Computed values

When a surface Zn atom (bonded to 3 O, and to O of the adsorbate; 1.4 Å below the adsorbate-free surface's top heavy atom) beside the adsorbed product of the step O-GaMe2* + H2O → O-GaMe(OH)* + CH4 (earlier: GaMe3 binds at O-H and loses Me as CH4) on hydroxylated wurtzite ZnO(0001) surface with 5.6 OH per nm² in bridge sites (surface coverage 0.92 nm⁻²) is calculated with HSE06 ΔSCF on r2SCAN+rVV10 geometries (remark: its lab check passed, but had no case like this; the slab has an unscreened polarization field; the slab's own field lowers the top's lines by roughly 0.2 eV against the substrate's; its calibration, in a metal, may not carry over; the product may have lower forms), the core-level Zn 2p3/2 binding energy (from the vacuum level of the adsorbate-free surface, calibrated to one measured line) is 1024.05 eV.